compound & space group & case & theory & remark & result \\
\hline
amorphous ternary oxide containing gallium and zinc in a mole ratio of 1 to 1 & - & O atom (neighbours Ga at 1.83 Å (which has 4 O), Zn at 1.88 Å (3 O), Zn at 2.02 Å (4 O); 2.81 Å from the defect) at an O vacancy (charge +1; the missing O was bonded to 2 Ga and 1 Zn; nearest metals Zn at 1.5 Å, Ga at 1.8 Å, Ga at 3.0 Å, Ga at 3.1 Å and Ga at 3.3 Å) & LAK on r2SCAN geometries & not checked against measurements; a learned potential made the glass; this form is never the stable one in HSE06 & ¹⁷O a$_{iso}$ -91.0 MHz; smallest-magnitude ¹⁷O A-tensor principal component -74.0 MHz; intermediate-magnitude principal value of the ¹⁷O hyperfine tensor -75.0 MHz; ¹⁷O hyperfine coupling A$_{zz}$ (largest-magnitude principal value) -126 MHz \\
Ta & Im-3m & freestanding (100) thin film (t = 1.82 nm), 11 monolayers, 300 K, transport along [001], projected onto atomic spheres & DFT (r2SCAN) & - & layer-resolved ballistic conductance fraction (layer 1 from the top) 7.8 %; layer-resolved ballistic conductance fraction (layer 2 from the top) 6.4 %; layer-resolved ballistic conductance fraction (layer 3 from the top) 8.2 %; layer-resolved ballistic conductance fraction (layer 4 from the top) 10.7 %; layer-resolved ballistic conductance fraction (layer 5 from the top) 11.4 %; layer-resolved ballistic conductance fraction (layer 6 from the top) 11.2 % \\
amorphous In-Ga-Zn-O (In:Ga:Zn = 3:2:1) & - & Ga atom (neighbours O at 1.81, 1.85, 1.90 and 1.90 Å; nearest metal In at 2.95 Å; 3.76 Å from the defect) at an O vacancy (charge +2; the missing O was bonded to 2 In and 2 Ga; nearest metals In at 2.2 Å, Ga at 2.2 Å, Ga at 2.3 Å, In at 2.4 Å and In at 3.0 Å) & HSE06 ΔSCF on r2SCAN geometries & not checked against measurements; a learned potential made the glass; includes a lasting rearrangement of the glass; without the cell's charged background, about 0.2 eV higher per unit of positive charge & E$_{B}$(Ga 2p) − ⟨E$_{B}$(Ga 2p, defect-free film)⟩ 0.76 eV \\
SnCl(NH$_{2}$)$_{2}$(g) dissociating to SnCl(NH$_{2}$)(g) and NH$_{2}$(g) & - & - & B2GP-PLYP-D3(BJ)//ωB97X-D3(BJ) & not checked against measurements & BDE(0 K) 1.10 eV \\
native oxide of tungsten, modeled as amorphous WO$_{3}$ with 4.1 OH per nm² & - & reaction C2H3O2* + H2O → AcOH + OH* at a full inhibitor layer of acetic acid (bound by AcOH + OH* → C2H3O2* + H2O; 3.4 per nm²), 1.46 nm² supercell & HSE06-D3(BJ)//r2SCAN+rVV10 & r2SCAN+rVV10 missed its lab check on layers' densities and losses; one patch of a glass that a learned potential made; other bonds change too & reaction energy to the adsorbed products, relative to the separated reactants -1.09 eV; ΔE, separated reactants → separated products -0.61 eV; byproduct desorption energy, E$_{des}$ 0.48 eV \\
Ru(0001)-(2×2)-O (0.25 ML, hcp sites) & - & reaction BuSH → SBu* + H* (by S-H scission, with the H going to the surface's O; BuSH = butanethiol), 1.01 nm² supercell & r2SCAN+rVV10 & not checked against measurements & reaction energy from the separated reactants to the adsorbed products, with the surface annealed -2.24 eV \\
gas-phase reaction AsH$_{2}$(SiH$_{3}$)⁺ → AsH(SiH$_{3}$)⁺ (rearranged) + H & - & - & ωB97M-V//ωB97X-D3(BJ) & not checked against measurements & energy change on dissociation at 0 K 2.25 eV \\
a-SiO$_{2}$ & - & reaction Si-O + CH3OH → Si-OCH3 + H-O of one molecule with one Si-O bond, scission of a representative 1.62 Å bond, with 4 O around the attacked silicon and 2 Si subtending 142° at the leaving oxygen & rev-vdW-DF2 on r2SCAN+rVV10 geometries & the same calculation in r2SCAN+rVV10 missed its lab check on reaction energies; a learned potential made the glass & ΔE$_{r}$ with respect to the isolated gas molecule and the empty glass host (exothermic if < 0) 0.48 eV \\
gas-phase dissociative ionization e⁻ + Ga(CH2SiMe3)Cl2 → GaCl2 + CH2SiMe3⁺ (rearranged) + 2 e⁻ & - & - & PBE0-D3(BJ)//ωB97X-D3(BJ) & not checked against measurements & thermodynamic threshold (T = 0 K) 9.59 eV \\
Sn-doped Ge (Fd-3m, 6.8×10²⁰ cm⁻³, 1.56 at.% substitutional Sn) & - & periodic dopants in charge state q = 0, undoped lattice parameters from r2SCAN, w/o SOC, CB edge taken as E$_{c}$(L) & LAK on r2SCAN geometries & not checked against measurements & number of delocalized host-band carriers per dopant atom 0.00 \\
AlNi & Pm-3m & Si$_{\mathrm{Ni}}$ defect & DFT (r2SCAN) & not checked against measurements & formation energy relative to the most stable Si site in the extreme Ni-rich limit, where a native defect has zero formation energy 2.96 eV; formation energy relative to the most stable Si site in the extreme Al-rich limit, where a native defect has zero formation energy 0.90 eV; formation energy above that of the most favorable Si site, for chemical potentials at the middle of their allowed range 1.93 eV \\
CoSi2 & Fm-3m & free-standing 1.84 nm thick (111) film, 18 atomic layers, both faces Si-terminated and cut 0.77 Å above the next Co layer, with 8.2 N atoms/nm² adsorbed in an ordered layer on the top face, 300 K, current along [1-21] & DFT (r2SCAN) & not checked against measurements; the adsorbed layer is unstable against desorbing as molecules & ballistic conductance per unit width G/W 15.6 G₀/nm; ballistic Landauer conductance per cross-sectional area G/A 0.659 ×10¹⁵ S/m²; (G$_{bal}$/A)/(G$_{bal}$/A)_bulk 0.811; fraction of bulk conductivity at the same constant scattering time 0.639; ballistic conductance normalized to the clean-film value in the same crystallographic direction 0.810 \\
bare Cu(111) & - & ordered monolayer of the phosphonic acid C12H24F3O3P (R-PO(OH)2 → RPO3H* + ½ H2, R = 12,12,12-trifluorododecyl), 3.04 molecules per nm², 1 per cell & BEEF-vdW on rev-vdW-DF2 geometries & this kind of calculation missed its lab check; such changes were mostly too negative & Φ$_{coated}$ − Φ$_{uncoated}$ -0.20 eV \\
dissociation of adsorbed Ru(CH₃)Cl₃ into adsorbed RuCl₃ and CH₃ on the Al-terminated RuAl(100) surface & - & - & rev-vdW-DF2 & this method missed its lab check; further bonds break past the saddle & reaction barrier measured from the adsorbed reactant 1.11 eV \\
gaseous IrF3Cl & - & name: chlorotrifluoroiridium & ωB97M-V without VV10//ωB97X-D3(BJ) & - & electric dipole moment 1.48 D \\
bare AlN(10-10) & - & surface N atom (bonded to 3 Al; level with the surface's top heavy atom; one of 6 alike) & r2SCAN+rVV10 & - & distance from N to its nearest bonded Al neighbour 1.76 angstrom; max. N-Al bond distance 1.83 angstrom \\
NH$_{3}$_ads + F_ads → NH$_{2}$_ads + HF_ads on Mo$_{2}$N(001) (β phase, Mo/N-terminated) & - & - & rev-vdW-DF2 & - & N–H distance in the transition state, breaking bond 2.29 angstrom; r(H···F) of the newly forming bond in the transition structure 0.96 angstrom; TS imaginary mode frequency with a frozen slab (absolute value) 232 cm-1; transition-state net Bader charge of the adsorbate -0.54 e; ZPE correction to the forward barrier -0.08 eV \\
gas-phase ion-pair formation e⁻ + SnCl4(thf) → SnCl4⁻ + THF⁺ + e⁻ & - & thf: tetrahydrofuran & PBE0-D3(BJ)//ωB97X-D3(BJ) & not checked against measurements & thermodynamic threshold (T = 0 K) 7.05 eV \\
gaseous TeOCl & - & name: chlorooxotellurium & ωB97M-V//ωB97X-D3(BJ) & - & E(cation, optimized) − E(cation, neutral geometry) -0.11 eV \\
aqueous cleavage of the Si-O bond of Si(CH2NH2)(OH)2-OSiH3 (a cluster model of a low-k film or a silane's monolayer) by water & - & +3 explicit H2O, pure H2O, associative & ωB97M-V/SMD//B3LYP-D4 & this method missed its lab check & Gibbs free energy of the reactant complex relative to the separated reactants at 25 °C -20.5 kJ/mol; ΔG‡(TS1) vs. separated reactants (Si–O formation + H transfer, 25 °C) 30.7 kJ/mol; ΔG of the adduct intermediate with respect to the separate reactants at 25 °C -5.7 kJ/mol; relative free energy of TS2 at 25 °C (Si-O cleavage, separated reactants taken as zero) 20.3 kJ/mol; G(product complex) − G(separated reactants) at 25 °C -14.3 kJ/mol \\
first intermediate in the aqueous cleavage of the Si-Si bond of SiH(OH)-SiH2 in the ring SiH(OH)(SiH2)3 (a cluster model of amorphous silicon) by F⁻ & - & 3 further explicit waters, etchant at 1 mol/L, associative path; at this point: adduct & ωB97M-V/SMD//B3LYP-D4 & - & WBI(Si–Si_leaving) 0.70; IAO net charge q(Si) of the central atom 0.97 e; intrinsic atomic orbital (IAO) charge of the departing silicon -0.04 e; bond order (Wiberg) of the new Si–F linkage 0.40 \\
Al$_{2}$Cu & I4/mcm & H$_{\mathrm{i}}$ defect, another low-energy configuration, H with 2 neighboring Al, 1.40 Å from the closest Al site of the perfect crystal & DFT (r2SCAN) & - & closest H-Al contact 1.65 angstrom \\
calcium- and tantalum-codoped wurtzite GaN, with 8.33% and 4.17% of cation sites occupied, respectively & - & fully relaxed Ga$_{42}$Ca$_{4}$Ta$_{2}$N$_{48}$ supercell, one special quasi-random structure & hybrid DFT (HSE06) & not checked against measurements & squared thickness-mode coupling factor k_t² 2.9 % \\
amorphous In-Ga-Zn-O (In:Ga:Zn = 2:2:1) & - & O atom (bonded to 3 In and 1 Ga; 3.77 Å from the defect) at interstitial H (charge +1; as a hydroxyl; nearest metals Ga at 2.4 Å, Ga at 2.4 Å, In at 2.9 Å, In at 3.1 Å and Ga at 3.1 Å) & HSE06 on r2SCAN geometries & such values missed their lab check; a learned potential made the glass; the sign means little, as η is near 1 & NQCC C_Q for ¹⁷O -3.16 MHz \\